PBEsol run on Pd2Ti in I4/mmm, No. 139, Cu atom occupying a Ti lattice site, 1 in 9 finished: average DOS within approximately ±0.4 eV of the Fermi level = 0.624 states/eV per atom
HSE06 run on ordered Ba0.5Sr0.5 in P63/mmc, No. 194, K atom occupying a Ba lattice site, 1 in 18 finished: average DOS within approximately ±0.4 eV of the Fermi level = 1.247 states/eV per atom
LDA run on Al7Cu2Y2Ca in R-3m, No. 166, Ga atom occupying an Al lattice site (6-fold site), 1 in 28 finished: average DOS within approximately ±0.4 eV of the Fermi level = 0.413 states/eV per atom
r²SCAN run on PtCoFe6 in I4/mmm, No. 139, Cu atom occupying a Pt lattice site, 1 in 4 finished: average DOS within approximately ±0.4 eV of the Fermi level = 0.433 states/eV per atom, spin polarisation of the electronic states near the Fermi level = -40.21 %, M_tot per cell = 74.82 Bohr magnetons, maximum site-projected spin moment = 2.910 Bohr magnetons
r²SCAN+SOC run on Ti4SiC2Sb in P-6m2, No. 187, neutral Sb vacancy, 32-atom cell finished: average DOS within approximately ±0.4 eV of the Fermi level = 0.509 states/eV per atom
HSE12s run on Cd7YSe8 in P4/mmm, No. 123, far pair finished: average DOS within approximately ±0.4 eV of the Fermi level = 0.122 states/eV per atom
PBEsol run on SnGa3Zn4La2 in P-4m2, No. 115, neutral B interstitial, 30-atom cell finished: average DOS within approximately ±0.4 eV of the Fermi level = 0.344 states/eV per atom
LDA run on SnZn6Ag6 in C2/m, No. 12, Cu atom occupying an Ag lattice site (site 3 of 3), 1 in 12 (remark: doubtful: the cells may differ in a second way, such as a distortion that only some of them made, so their differences needn't come from the stated change) finished: average DOS within approximately ±0.4 eV of the Fermi level = 0.276 states/eV per atom
MGGAC run on In6As5Sb in P-1, No. 2, Se atom occupying an As lattice site (site 2 of 3), 1 in 10 finished: average DOS within approximately ±0.4 eV of the Fermi level = 0.357 states/eV per atom
MS1 run on rocksalt ZrN in Fm-3m, No. 225 finished: average DOS within approximately ±0.4 eV of the Fermi level = 0.314 states/eV per atom
r²SCAN run on Si7C5Ge2 in I-4m2, No. 119, Bi atom occupying a Si lattice site (site 4 of 4), 14.3% Bi (remark: doubtful) finished: average DOS within approximately ±0.4 eV of the Fermi level = 0.243 states/eV per atom
HSE06 run on RhZnYGe2 in I-4m2, No. 119, neutral Zn vacancy, 25-atom cell finished: average DOS within approximately ±0.4 eV of the Fermi level = 0.416 states/eV per atom
vdW-DF2 run on ordered Ta1.5Nb1.5B4 in P-1, No. 2 finished: average DOS within approximately ±0.4 eV of the Fermi level = 0.293 states/eV per atom
PBEsol+SOC run on RhSr3N3 in P63/m, No. 176 finished: average DOS within approximately ±0.4 eV of the Fermi level = 0.621 states/eV per atom
r²SCAN+rVV10 run on Nb3VRu4 in P4/mmm, neutral V vacancy, 32-atom cell finished: average DOS within approximately ±0.4 eV of the Fermi level = 0.851 states/eV per atom
PBEsol run on CrSi in P4/nmm, No. 129, neutral Si vacancy, 32-atom cell finished: average DOS within approximately ±0.4 eV of the Fermi level = 0.493 states/eV per atom